SrAgAs (P-6m2) was studied in HSE06, where its DOS near EF (about ±0.4 eV) equals 0.089 states/eV per atom and its Γ-point frequency of the computational cell's topmost phonon branch equals 206.3 1/cm.
Hf2ZrGa3Al6 intermetallic (Fmmm) was studied in HISS, where its DOS near EF (about ±0.4 eV) equals 0.231 states/eV per atom and its ΔH_mix relative to HfGaAl2 (I4/mmm) and ZrGaAl2 (I4/mmm) equals -0.1 meV per atom.